orthorhombic Al6Mn (Cmcm) by rev-vdW-DF2 -> N(E) within ~0.4 eV of EF 0.332 states/eV per atom
orthorhombic NbHfN2 (Pbcm) by BEEF-vdW -> N(E) within ~0.4 eV of EF 0.317 states/eV per atom